{"formula": "α-quartz silica", "case": "Ga_Si–Cu_i center, charge 0", "xc": "r2SCAN", "Bader charge of O (one atom 3.4 Å from the defect's centre) [e]": -1.63, "Bader charge of Si (one atom 3.5 Å from the defect's centre) [e]": 3.25, "Bader charge of O (one atom 3.6 Å from the defect's centre) [e]": -1.64, "Bader charge of O (one atom 3.7 Å from the defect's centre) [e]": -1.63, "Bader charge of Si (one atom 3.8 Å from the defect's centre) [e]": 3.25, "Bader charge of Si (one atom 4.0 Å from the defect's centre) [e]": 3.26}
{"formula": "amorphous HfO2 with 6.7 OH groups/nm²", "case": "surface O atom (bonded to H and Hf, and to Ti of the adsorbate; level with the adsorbate-free surface's top heavy atom; one of 2 alike) beside intact adsorbed TiI4, coverage 0.84 per nm²", "xc": "r²SCAN on r²SCAN+rVV10 geometries", "remark": "one small patch, and a learned potential made the glass", "Bader charge of O (ground state) [e]": -1.31, "Bader charge of O (with the core hole, counting its charge) [e]": -0.85}
{"formula": "monoclinic zirconia", "case": "point defect Li_Zr, charge -1", "xc": "r2SCAN", "Bader charge of O (one atom 2.0 Å from the defect's centre, the lower in value of 2 sorts there) [e]": -1.34, "Bader charge of O (one atom 2.0 Å from the defect's centre, the higher in value of 2 sorts there) [e]": -1.27, "Bader charge of O (one atom 2.1 Å from the defect's centre) [e]": -0.71, "Bader charge of O (one atom 2.2 Å from the defect's centre) [e]": -1.33, "Bader charge of O (one atom 2.3 Å from the defect's centre) [e]": -0.75, "Bader charge of O (mean over 2 atoms 2.6 Å from the defect's centre) [e]": -1.33}
{"formula": "hexagonal lanthanum oxide", "case": "Y_La–V_La center, charge -3, atom: O with 1 Y at 2.19 Å and 2 La at 2.28 Å, 2.2 Å from the defect", "xc": "r2SCAN", "Bader charge of O (ground state) [e]": -1.35, "change in the Bader charge of O (from the perfect crystal) [e]": 0.01}
{"formula": "alpha-alumina", "case": "Zr_Al–Zr_Al center, charge -2", "xc": "r2SCAN", "Bader charge of O (mean over 2 atoms 3.3 Å from the defect's centre) [e]": -1.64, "Bader charge of Al (mean over 2 atoms 3.7 Å from the defect's centre) [e]": 2.51}